Calculated properties

α-Fe2O3 [R-3c], substitutional P on the O site, P doping level: 8.33% by PBEsol -> D(E) averaged from about 0.4 eV below to about 0.4 eV above E_F 0.759 states/eV per atom, spin polarisation near the Fermi level -52.49 %, net magnetic moment of the simulation cell (spin only) 12.81 Bohr magnetons, maximum spin magnetic moment on a single atom 2.656 Bohr magnetons
HfTi3Si4 [Pm] by SCAN -> D(E) averaged from about 0.4 eV below to about 0.4 eV above E_F 0.352 states/eV per atom
LaCu2Ge2 [I4/mmm], neutral H interstitial defect, supercell of 25 atoms by PBE+D3(BJ) -> D(E) averaged from about 0.4 eV below to about 0.4 eV above E_F 0.230 states/eV per atom
Ti2Te2P, substitutional B on the P site in a sheet, B doping level: 25% by r2SCAN -> D(E) averaged from about 0.4 eV below to about 0.4 eV above E_F 0.440 states/eV per atom
LuFe2 [Fd-3m], substitutional Cu on the Fe site, on 1 of 16 sublattice sites by LAK -> D(E) averaged from about 0.4 eV below to about 0.4 eV above E_F 0.491 states/eV per atom, spin polarisation near the Fermi level -44.78 %, net magnetic moment of the simulation cell (spin only) 26.93 Bohr magnetons, maximum spin magnetic moment on a single atom 2.500 Bohr magnetons
SnGe7Si2 [Cm], B substituting for Ge (site 4 of 7), 1 in 21 by GFN1-xTB (tight binding) -> D(E) averaged from about 0.4 eV below to about 0.4 eV above E_F 0.136 states/eV per atom
W3MoTe8 [Pm], Bi substituting for Te (site 6 of 8), 12.5% Bi by r2SCAN+rVV10 -> D(E) averaged from about 0.4 eV below to about 0.4 eV above E_F 0.333 states/eV per atom
Li2ZnGe [F-43m], In substituting for Zn, 1 in 8 by PBEsol (remark: doubtful) -> D(E) averaged from about 0.4 eV below to about 0.4 eV above E_F 0.159 states/eV per atom